Simulation summary

Na5InO4 in Pmmn, (010) surface plane, film thickness 7.6 Å by DFT-PBEsol -> valence band maximum below the vacuum level 3.63 eV
MgCdZn3Te5 in Imm2, (100) surface plane, film thickness 6.6 Å by DFT (LDA) -> valence band maximum below the vacuum level 5.36 eV